First-principles data

* orthorhombic TiSnTe$_{4}$ (Cmc2$_{1}$, No. 36): PET-OMAD-S (machine-learned potential) (remark: doubtful: it includes the strain energy of another functional's geometry) E$_{f}$ -0.40 eV per atom
* RuRh2 (I4/mmm): r2SCAN+SOC E$_{f}$ 0.00 eV per atom